We ran WC on the beryllium mercury oxide BeHg₃O₄ (space group I4̄2m, tetragonal) and found that its formation energy is -0.94 eV/atom.
We ran DFT-PBEsol on intermetallic LiZrAu₂ (space group Fm3̄m, cubic) (at p = 2 GPa) and found that its lattice constant a is 6.489 Å, its density is 11.96 g/cm³ and its mean distance to the nearest neighbour is 2.810 Å.
We ran DFT (LDA) on Pb2ZrTiO6 (space group P4mm) (remark: doubtful: it includes the strain energy of another functional's geometry) and found that its formation energy is -2.71 eV/atom.
When PbZnSSe (space group R3m, rhombohedral) is calculated with PET-OMAD-S (machine-learned potential) (remark: without LO-TO splitting), the highest zone-center phonon is 276 cm-1.
We ran rSCAN on Nb₅C₂N₃ (space group R3̄m, rhombohedral) (+2.4% equibiaxial strain in (0001), other strain components zero) and found that its computed band gap is 0.00 eV.
When the tantalum aluminum carbide Ta₂Al₃C₄ (space group P6₃/mmc, hexagonal) is calculated with revPBE, the computed band gap is 0.00 eV.
We ran DFT-PBEsol on Ti₂CN (space group P4/mmm, tetragonal) and found that its formation energy is -1.47 eV/atom.
We ran PET-OMat-S (machine-learned potential) on intermetallic MnCo₂ (space group P3̄m1, trigonal) (+1% strain applied along the [11̄00] axis) and found that its energy relative to the unstrained cell is 1.090 meV/atom and its uniaxial stress, positive in tension is 3.246 GPa.